BeF6Ni in Pbca was studied in r2SCAN+rVV10, where its density equals 3.15 g/cm³, its energy above competing phases equals 24 meV/atom and its cohesive energy equals 4.07 eV/atom.

Within DFT (PBE), strontium aluminum fluoride (SrAlF5) in C2/c is found to have a formation energy of -3.70 eV/atom.

4H-SiC, doped with 10^20.28 cm⁻³ Al, grown at 1700 °C with anion share 1 was studied in VASP (PBEsol with hybrid band edges), where its log10 of the holes per cm³ equals 17.64, its acceptor level equals 0.354 eV, its log10 of the compensating charge per cm³ equals 18.52 and its supersaturation equals 0.400 eV.

The (001) surface plane of ILuS in Pmmn was studied in r2SCAN+rVV10, where its surface energy equals 0.10 J/m2.

Within DFT (r2SCAN), the (001) surface plane of Pt5Si2 in I4/mmm is found to have a surface energy of 1.54 J/m2.

Within r2SCAN+rVV10, Ge2Pt2Th in P4/nmm is found to have a volume of 18.9 Å³/atom.

LiScS2 in R-3m was studied in DFT (r2SCAN), where its magnetic moment equals 0.00 μB/atom.

Within DFT (r2SCAN), In2N4Ti5 in R-3m is found to have a density of 6.38 g/cm³, an energy above competing phases of 53 meV/atom, a cohesive energy of 5.76 eV/atom and a states at Fermi level of 0.44 per eV per atom.

europium diselenide (EuSe2) in P4/nmm was studied in DFT (r2SCAN), where its elongation of the equilibrium shape equals 1.01, its flatness of the equilibrium shape equals 1, its mean surface energy of the equilibrium shape equals 0.41 J/m², its formation energy of a 5 nm particle equals -1.494 eV per atom and its share of the equilibrium shape on {001} equals 21 %.

The (100) surface of LuRhBi in F-43m was studied in r2SCAN+rVV10, where its work function equals 4.09 eV.

Within DFT (r2SCAN), calcium azide (Ca(N3)2) in Fddd is found to have a magnetic moment of 0.00 μB/atom.

Within r2SCAN+rVV10, the (001) surface plane of BrCPa in P4/nmm is found to have a semilocal ionisation energy of 5.31 eV and a semilocal electron affinity of 4.27 eV.

35 nm As-doped Si (2×10²⁰ cm⁻³) on B-doped Si (1×10¹⁸ cm⁻³) after annealing at 1000 °C for 3 s was studied in VASP (r2SCAN) with the Fermi model, where its drive-in equals 6.30 nm, its sheet resistance equals 318 Ω/sq, its slope at the junction equals 0.899 nm/decade and its active dopant at the surface equals 8.14 10¹⁹ cm⁻³.

Within rev-vdW-DF2, CuI16Pb7 in C2/m (remark: the magnetic order is undecided) is found to have a magnetic moment of 0.04 μB/atom.

Within DFT (PBE), the (103) surface plane of NaNi2P2 in I4/mmm (no spin) is found to have a surface energy of 0.67 J/m2.

Within RPBE, the (111) surface plane of Cu7Rh in Fm-3m is found to have an energy of CH4's fragments side by side in RPBE of 0.71 eV.

Within DFT (PBEsol), CH3/Br-functionalized Si(111) (CH3:Br = 2:1, ε = −2%) is found to have a grafting energy of -0.0334 eV per site.

NbN on six monolayers of AlN on GaN strained by −0.5%, with In in channel monolayer 4 was studied in DFT (PBEsol) (remark: planes in order from the GaN), where its least buckling of a nitride plane equals 0.57 Å and its depth of the electron gas equals 7.77 Å.

Ba2BiNZn in P21/m was studied in r2SCAN+rVV10, where its formation energy equals -0.85 eV/atom.

Within VASP (PBE), carbon in the (001) face of silicon at −4 percent strain with the iodine chemical potential set to Δμ = −0.35 eV is found to have a surface energy of 0.801 J/m², a mean surface stress of -0.756 N/m, a distance to a phase boundary of 0.28 eV and a segregation energy of -0.221 eV.

Within our DFT code (r2SCAN), Si_(1−x)Ge_x (x = 25%) doped with 10^19.5 cm⁻³ Ga and grown at 900 °C is found to have a log10 of the holes per cm³ of 19.50, an acceptor level of 0.0320 eV and a supersaturation of -0.402 eV.

vacancy-ordered double perovskite cesium hafnium chloride was studied in r2SCAN+rVV10, where its formation energy equals -2.41 eV/atom.

Within DFT (r2SCAN), BaCeN2 in P4/nmm is found to have a magnetic moment of 0.00 μB/atom.

Ni3Sr2 in P-3m1 was studied in DFT (PBE), where its volume equals 25.5 Å³/atom.